Calculated properties

Bi2TeSe [P3m1, no. 156], +1% axial strain in the [11-20] direction by PBE+D3(BJ) → volume 31.2 Å³/atom